DFT results

La2MgRh4As3 (P-4m2) | r2SCAN | colour CIELAB (L*) 74 | colour CIELAB (a*) 1 | colour CIELAB (b*) -3 | colour CIELAB (C*) 3